Computed values

cubic Ba2InO6Ru [Fm-3m] by WC (remark: not the ground state) → largest on-site spin moment 1.834 Bohr magnetons
monoclinic As5B6Sb [Pm], point defect Va_As^{0} (site 4 of 5), simulation box of 48 atoms by LDA (remark: doubtful: the moment doesn't fit the electron count, so bands are partly filled on this k-mesh) → M_tot per cell 0.866 Bohr magnetons, largest on-site spin moment 0.096 Bohr magnetons
orthorhombic Ge3Sn (110) surface [Pmm2], 10.6 Å thick hydrogen-passivated film by r²SCAN+D3(BJ)-ATM → γ (relative to bulk and molecular H2) 0.509 J/m^2
tetragonal O4SnSr2 [P4_2/ncm], point defect C_O (site 1 of 3), 1 of 16 replaced by r²SCAN+rVV10 → M_tot per cell 2 Bohr magnetons, largest on-site spin moment 1.221 Bohr magnetons
SrYPt2P2 [P-3m1], (11-20) surface, 6.1 Å film by HSE06 (remark: doubtful: it includes the strain energy of another functional's geometry) → surface energy per unit area 1.33 J/m^2
high-pressure clinoenstatite (MgO3Si) [C2/c], point defect Sb_Si, 1 of 12 replaced by LDA (remark: doubtful: it includes the strain energy of another functional's geometry) → energy of substitution 6.74 eV
rutile HfO2 [P42/mnm], (001) surface, 8.0 Å film by PBEsol → ionization potential (IP) 5.23 eV
F8HfSn2, point defect Ga_Sn in a sheet, 1 of 8 replaced by r²SCAN → M_tot per cell 1 Bohr magnetons, largest on-site spin moment 0.225 Bohr magnetons
hexagonal Hf2S [P6_3/mmc], point defect C_S, 1 of 8 replaced by LDA (remark: doubtful: it includes the strain energy of another functional's geometry) → energy of substitution 3.11 eV
orthorhombic CuHf6Zn5 (001) surface [Immm], 13.8 Å thick by r²SCAN → vacuum work function 4.40 eV
triclinic AuBa2N2 [P-1], point defect Va_N^{0}, simulation box of 30 atoms by r²SCAN-L → density of electronic states g(E) within roughly 0.4 eV on either side of the Fermi level 0.509 states/eV per atom
monoclinic CrGaSe3 [P2_1/m] by rVV10 → calculated band gap 0.52 eV
orthorhombic Au4InSn2 [Pbam], point defect Mg_In, 1 of 4 replaced by r²SCAN+rVV10 (remark: doubtful) → density of electronic states g(E) within roughly 0.4 eV on either side of the Fermi level 0.285 states/eV per atom
monoclinic CdCu2SSe3Si (010) surface [Cm], 4.0 Å thick by HSE06 → calculated direct gap Eg,dir 3.039 eV
rhombohedral Al3InP3Sb [R3m], point defect Va_Al^{0} (next to 1 P and 3 Sb), simulation box of 32 atoms by MS1 (remark: doubtful: the moment doesn't fit the electron count, so bands are partly filled on this k-mesh) → M_tot per cell 1.114 Bohr magnetons, largest on-site spin moment 0.292 Bohr magnetons
tetragonal CuPd4Si3Sr2 [P-4m2], point defect Va_Sr^{0}, simulation box of 30 atoms by r²SCAN → mean outward NN displacement Δr around the defect -0.080 Å, largest displacement magnitude among host-lattice atoms 0.595 Å
tetragonal MoRhZr2 [P4/mmm], point defect W_Mo, 1 of 8 replaced by HSE06 → density of electronic states g(E) within roughly 0.4 eV on either side of the Fermi level 0.629 states/eV per atom
AuIn2 [Fm-3m], (311) surface, 9.9 Å film by PBEsol → surface energy per unit area 0.86 J/m^2
cubic HfIrSn (110) surface [F-43m], 4.5 Å thick by PBEsol → vacuum work function 4.31 eV
AuHfPt2, (110) slab, ~12 Å thick, outermost Au replaced by Cu by PBEsol → calculated band gap 0.00 eV
orthorhombic BeSe2Zn (010) surface [Pmn2_1], 7.6 Å thick by HSE06 → calculated band gap 3.57 eV
tetragonal Al2NbPt3 (110) surface [P4/mmm], 8.0 Å thick by EV93 → density of electronic states g(E) within roughly 0.2 eV on either side of the Fermi level 0.587 states/eV per atom
tetragonal Ni4Rh (110) surface [I4/m], 11.9 Å thick by r²SCAN+rVV10 → vacuum work function 4.49 eV
monoclinic GaIn7S3Se5 [Pm], two-dimensional (2D) nanosheet, layer count 1 by HSE06+D3(BJ) (remark: doubtful) → electron affinity (EA) 4.05 eV
cubic Co4HfY [F-43m], point defect Ca_Y, 1 of 4 replaced by r²SCAN → energy of substitution 1.06 eV
stillwellite-type BLaO5Si [P3_1], point defect Cu_i^{0}, simulation box of 24 atoms by optPBE-vdW → calculated maximum bandgap in the neighbourhood of the Fermi energy 1.699 eV, calculated occupied-unoccupied gap 0.202 eV
monoclinic AsIn3S3 (010) surface [Cm], 6.1 Å thick by r²SCAN → ionization potential (IP) 5.72 eV
orthorhombic Cu2S4SiZn, point defect Sc_Zn, 1 of 4 replaced by CAM-B3LYP (remark: doubtful) → calculated maximum bandgap in the neighbourhood of the Fermi energy 3.911 eV [measured: undoped Cu2S4SiZn (orthorhombic wurtz-stannite, Pmn21): optical gap = 3.25 eV (optical band edge)]
orthorhombic AlNiO4 [Pmmm] by r²SCAN → net magnetization 0.19 μB/atom
monoclinic AsGa8Sb7 [P2] by HSE06 → calculated maximum bandgap in the neighbourhood of the Fermi energy 0.729 eV, calculated occupied-unoccupied gap 0.729 eV
hexagonal CMo2Si [P-6m2], point defect H_i^{0}, simulation box of 36 atoms by LDA → density of electronic states g(E) within roughly 0.4 eV on either side of the Fermi level 0.436 states/eV per atom
orthorhombic Cs2Te3 [Immm], point defect Va_Te^{0} (4-fold site), simulation box of 35 atoms by DD-r²SCANH (remark: doubtful: a hybrid seldom loses a moment, so this one has probably kept a false state from its start) → calculated maximum bandgap in the neighbourhood of the Fermi energy 1.728 eV, M_tot per cell 0.000 Bohr magnetons, largest on-site spin moment 0.060 Bohr magnetons